When ordered Cr₃Sn₀.₇₅Si₀.₂₅ (#202) is calculated with r²SCAN+rVV10, the V/N is 13 Å³/atom. When the (100) surface plane of ordered W₀.₇₅Mo₀.₂₅ (#139) (t_film = 8.9 Å) is calculated with HSE12s, the computed band gap is 0.0 eV. We ran r²SCAN+SOC on hafnium on the titanium site (site 1 of 3) in Rh₃Ti₅ (#123) (1-in-20 replacement) and found that its near-Fermi-level density of states (DOS, window half-width ≈ 0.4 eV) is 0.760 states/eV per atom. When the (010) surface plane of LaO₂ (#12) (t_film = 4.1 Å) is calculated with PBEsol, the CBM depth below vacuum is 1.1 eV. When the (10-10) surface of Nb2Ru (P-3m1) (7.8 Å film) is calculated with PBEsol, the near-Fermi-level density of states (DOS, window half-width ≈ 0.2 eV) is 0.987 states/eV per atom. We ran HISS on the (001) surface plane of Mo₆Nb₂Ti (#2) (t_film = 15.1 Å) and found that its near-Fermi-level density of states (DOS, window half-width ≈ 0.2 eV) is 0.562 states/eV per atom. We ran HSE06 on ordered Ga₀.₆Al₀.₄As (#119) and found that its V/N is 23 Å³/atom. When a neutral gallium-on-phosphorus antisite defect in Al₂As₅Ga₄P (#146) (48-atom supercell) is calculated with PBEsol+D3(BJ) (remark: doubtful: the moment doesn't fit the electron count, so bands are partly filled on this k-mesh), the total spin magnetic moment of the cell is 0.612 μ_B and the maximum local spin moment is 0.128 μ_B. When ordered SrSi₀.₂₅Ge₀.₇₅ (#25) is calculated with PBEsol, the near-Fermi-level density of states (DOS, window half-width ≈ 0.4 eV) is 0.428 states/eV per atom. When a neutral nickel monovacancy (site 3 of 4) in CoFe₄Ni₇ (#2) (24-atom supercell) is calculated with PBEsol+DMFT, the maximum long-time d-shell magnetic moment in the paramagnetic phase is 2.436 μ_B and the largest instantaneous d-electron local moment is 2.702 μ_B. We ran HSE12s on the (110) surface plane of Ag₂Al₂Sr (#129) (t_film = 6.6 Å) and found that its computed band gap is 0.0 eV. When Ag₄Au₃ (#12) is calculated with r²SCAN-L, the near-Fermi-level density of states (DOS, window half-width ≈ 0.2 eV) is 0.265 states/eV per atom. When iron on the vanadium site in CV₂ (#164) (1-in-18 replacement) is calculated with r²SCAN+rVV10, the near-Fermi-level density of states (DOS, window half-width ≈ 0.4 eV) is 0.555 states/eV per atom. When a neutral tin monovacancy (site 1 of 2) in ordered Sn₀.₂Ge₀.₄Si₀.₄ (#44) (30-atom supercell) is calculated with PBEsol, the near-Fermi-level density of states (DOS, window half-width ≈ 0.4 eV) is 0.208 states/eV per atom. When the (110) surface plane of Au₄Y (#12) (t_film = 10.6 Å) is calculated with HSE06, the work function φ is 4.6 eV. When Mg₆O₈Si (#225) is calculated with r2SCAN, the computed largest eigenvalue gap in the neighborhood of the Fermi level is 5.861 eV and the computed HOMO-LUMO energy gap ΔEHL is 5.861 eV. We ran r²SCAN+SOC on silver on the gold site (next to 6 Bi and 2 Cu) in Au₂Bi₃Cu₄Sn₃ (#156) (1-in-6 replacement) (remark: doubtful: it includes the strain energy of another functional's geometry) and found that its energy of substitution is 0.3 eV. When B₄Ta₃ (#71) is calculated with MS-B86bl, the near-Fermi-level density of states (DOS, window half-width ≈ 0.4 eV) is 0.269 states/eV per atom. When a neutral oxygen monovacancy (site 3 of 4) in CdO₃Ti (#26) (40-atom supercell, referenced to the pure elements) is calculated with PBEsol, the formation energy E_f is 4.3 eV. We ran BEEF-vdW on the (110) surface plane of Ni₂PdSn₄ (#12) (t_film = 7.8 Å) and found that its computed band gap is 0.0 eV. When antimony on the selenium site in a sheet of BrCrSe (1-in-12 replacement) is calculated with r²SCAN+rVV10 (remark: doubtful), the CBM depth below vacuum is 5.7 eV. We ran HISS on IrNi₇ (#225) and found that its near-Fermi-level density of states (DOS, window half-width ≈ 0.4 eV) is 0.298 states/eV per atom, its spin polarization near EF is -37.23 % and its maximum local spin moment is 1.093 μ_B. We ran PBEsol on the (11-20) surface of CsLi2BiBr6 (R-3) (6.9 Å film) and found that its surface energy γ is 0.1 J/m2. We ran HSE06+D3 on a two-dimensional structure of Cl₆HgPt (#12) (2 monolayers) and found that its IP is 7.7 eV. When a neutral titanium-on-palladium antisite defect in GePdTi (#187) (36-atom supercell, referenced to the pure elements) is calculated with optPBE-vdW (remark: doubtful: it includes the strain energy of another functional's geometry), the formation energy E_f is 1.2 eV. When C₁₀HfNb₄Ta₄Ti (#10) is calculated with r2SCAN, the V/N is 11 Å³/atom. We ran PET-OMat-S (machine-learned potential) on the (110) surface of AuAg8 (I4/mmm) (12.2 Å film) and found that its surface energy γ is 0.8 J/m2. We ran PET-OMat-S (machine-learned potential) on a neutral lanthanum monovacancy in Ir₃LaNi₂ (#191) (36-atom supercell, referenced to the pure elements) and found that its formation energy E_f is 6.1 eV. We ran PBEsol on a neutral ruthenium monovacancy (12-fold site) in Ge₆Ru₇Zr₄ (#229) (34-atom supercell) and found that its near-Fermi-level density of states (DOS, window half-width ≈ 0.4 eV) is 0.591 states/eV per atom. We ran r²SCAN+rVV10 on bromine on the oxygen site (site 1 of 3) in Ba₂Fe₃O₈Y (#123) (12.5% Br substitution) (remark: not the ground state) and found that its near-Fermi-level density of states (DOS, window half-width ≈ 0.4 eV) is 0.128 states/eV per atom, its spin polarization near EF is -70.56 %, its total spin magnetic moment of the cell is 13.98 μ_B and its maximum local spin moment is 3.834 μ_B. We ran HSE06 on phosphorus on the selenium site in Cd₂S₃SeZn₂ (#3) (1-in-4 replacement) (remark: doubtful: a missing or small moment may come from starting with too little spin, or none) and found that its computed largest eigenvalue gap in the neighborhood of the Fermi level is 2.019 eV and its computed HOMO-LUMO energy gap ΔEHL is 0.000 eV. We ran EAM (force field) on the (110) surface plane of AlTaTiW (#216) (t_film = 9.0 Å) and found that its surface energy γ is 1.6 J/m2.